Computed values

1. Cs2Hg2MnCl4 [#139]: r2SCAN+rVV10 formation energy -1.56 eV per atom
2. CaLaAgSe3 [#63]: r2SCAN+rVV10 formation energy -1.72 eV per atom
3. HfTiZn4 [#216]: r2SCAN formation energy -0.30 eV per atom
4. Zr2TiZn5 [#139]: r2SCAN formation energy -0.25 eV per atom
5. Ta2Nb3Au [#123]: r2SCAN formation energy -0.04 eV per atom
6. La2Rh2Au3 [C2/m]: r2SCAN formation energy -0.68 eV per atom
7. Na4Bi3MnSe8 [#166]: r2SCAN+rVV10 formation energy -0.86 eV per atom
8. Sr3Ga2Al [#14]: r2SCAN formation energy -0.36 eV per atom
9. PbGa2HfCl8 [#10]: r2SCAN+rVV10 formation energy -1.49 eV per atom
10. Tb2FeSi2 [#12]: r2SCAN formation energy -0.70 eV per atom
11. Tl2S5 (thallium pentasulfide) [#19]: r2SCAN+rVV10 formation energy -0.20 eV per atom
12. CoRuAs6 [#12]: r2SCAN formation energy -0.25 eV per atom
13. Cs3KZn2Br8 [#164]: r2SCAN+rVV10 formation energy -1.62 eV per atom
14. Sr3(BH4)3(BO3) [Cmc21]: r2SCAN formation energy -1.11 eV per atom
15. Pd7GaAs2 [#139]: r2SCAN formation energy -0.44 eV per atom
16. TlOsCl5 [#2]: r2SCAN+rVV10 formation energy -0.84 eV per atom
17. K2UPu2Se6 [C2/m]: r2SCAN+rVV10 formation energy -1.74 eV per atom
18. Ho4OsBr4 [#15]: r2SCAN+rVV10 formation energy -1.49 eV per atom
19. RbInMo2O8 (rubidium indium molybdate) [#62]: r2SCAN formation energy -2.15 eV per atom
20. C12H10AgN3O5 [#5]: r2SCAN+rVV10 formation energy -0.14 eV per atom
21. bobjonesite (VO(SO4)·3H2O): r2SCAN+U+rVV10 formation energy -1.46 eV per atom
22. BiFe(AsO4)2 [#119]: r2SCAN+U formation energy -1.40 eV per atom
23. Ca2Mg5Zn5 [#47]: r2SCAN formation energy -0.13 eV per atom
24. CsAgSrCl4 [#11]: r2SCAN+rVV10 formation energy -2.07 eV per atom